DFT results

| Crystal | Symmetry | Theory | Density of states at the Fermi energy including spin-orbit interaction [per eV per atom] |
|---|---|---|---|
| Li3Mn2NpS6 | C2/m | r2SCAN meta-GGA | 0.47 |